Computed values

Formula; Symmetry; Case; Method; Remark; Result; measured
CoSn2; I4/mcm; -; LDA; without LO-TO splitting; highest phonon wavenumber at q = 0 (without LO–TO splitting) 228 cm-1; -
Mg4Ga2AsPN8; Pm; -; r2SCAN; -; volume 11 A^3/atom; -
BaCdCu2Zn; I-4m2; -; r2SCAN+SOC; -; N(E) within ~0.2 eV of E_F 0.472 states/eV per atom; -
Zr2V2CN; P2/m; -; PBEsol; -; bulk modulus B 182 GPa; -
Mg6InSn; P4/mmm; -; TPSS; -; N(E) within ~0.2 eV of E_F 0.438 states/eV per atom; -
HfSn2S5Se; Cm; uniaxial strain ∥ [001]: -3%; GW (G₀W₀@PBE); -; calculated smallest direct gap 1.637 eV; -
Hf2V3Co; R-3m; uniaxial strain ∥ [11-20]: +1%; HSE06; -; volume 15 A^3/atom; -
Cd3IrAu2; P4/mmm; -; PBEsol; -; bulk modulus B 137 GPa; -
BaRu2S4O2; C2; on the lattice of CaRu2S4O2; PBEsol; -; N(E) within ~0.2 eV of E_F 0.294 states/eV per atom; -
ordered Mg0.5Cd0.5O; Pmmn; -; RPA@r2SCAN; -; formation energy -2.1 eV/atom; -
SrMg3SnN4; Cm; -; r2SCAN; -; electron band mass 0.21 m0; -
KMgBO3; C2/c; -; r2SCAN; -; "theoretical density 2.915 g/cm³; average nearest-neighbor distance 1.696 angstrom; cell length a 5.393 angstrom; lattice parameter b 9.603 angstrom; unit cell dimension c 5.787 angstrom; cell angle beta (conventional cell) 111.7 degrees"; KMgBO3 (P213): density 2.543 g/cm³ (powder, X-ray density, X-ray diffraction)